First-principles data

Li2HfI6 (space group C2) by r²SCAN+rVV10 -> density 5.11 g/cm3, cohesion energy 3.24 eV per atom
LiCuCo4O8 (space group F-43m) by DFT-r2SCAN -> atomic volume 9.1 Å^3/atom
CaCoO₂ (space group No. 122) by r²SCAN+U -> density 4.22 g/cm3, energy above the convex hull of competing phases 118 meV per atom
MnPtO₄ (space group No. 1) by r²SCAN+rVV10 -> formation energy from the elements -1.33 eV per atom